DFT results

crystal; symmetry; case; theory; remark; result
Zr₂Sn; No. 129; -; HSE06; -; calculated bandgap 0.00 eV
Cu₃PTe₄; No. 215; -; MACE-MPA-0 (machine-learned potential); -; formation enthalpy -0.02 eV atom⁻¹
scheelite-type ZrGeO₄; -; +6.75% [100]/[001] shear strain; HSE06; doubtful; electron band mass 0.98 m_0
Cu₂HgSiSeS₂Te; No. 8; uniaxially strained by +1% along [001]; r2SCAN; doubtful; electron band mass 0.22 m_0
MnPt7; I4/mmm; +2.25% uniaxial strain along [001]; PBEsol; -; magnetic moment 0.00 μB/atom
HfPdNiAl; P-6m2; -; PET-OMat-S (machine-learned potential); without LO-TO splitting; highest phonon wavenumber at q = 0 (without LO–TO splitting) 329 1/cm
AuCu₂GaS₄; No. 121; -2% (001) biaxial strain; PET-OMat-S (machine-learned potential); -; "energy relative to the unstrained structure 2.421 meV/atom; average in-plane stress (tensile positive) -0.990 GPa"
CaRuC; No. 129; -; HSEsol; -; density of states within about 0.2 eV of the Fermi energy 0.279 states/eV per atom